compound  system  functional  remark  segregation energy from a substitutional site in bulk Mo (negative if bound) (most stable site) [eV]
Ta at the bcc Mo Σ13 (431)[1̄11] symmetric tilt boundary  A = 1.01 nm² per solute  DFT (PBEsol)  the same calculation in r2SCAN missed its lab check  -0.21